Computed values

Y5PtSe4 (Fmmm), Te substituting for Se (site 1 of 2), 1 in 12 by DFT (PBEsol) => density of states within about 0.4 eV of the Fermi energy 0.550 states/eV per atom
SnSb3 (Pmm2, orthorhombic), Si(Sb) defect (next to 2 Sb and 4 Sn), 1 in 24 by HSEsol (remark: doubtful: the cells may differ in a second way, such as a distortion that only some of them made, so their differences needn't come from the stated change) => density of states within about 0.4 eV of the Fermi energy 0.374 states/eV per atom
Ca4MgGa3 (P4/mmm, tetragonal), neutral V(Ga) defect (site 3 of 3), 32-atom cell by r2SCAN+SOC => density of states within about 0.4 eV of the Fermi energy 0.496 states/eV per atom
TaMoSi2C4 (P3m1, trigonal) by r2SCAN+SOC => density of states within about 0.4 eV of the Fermi energy 0.371 states/eV per atom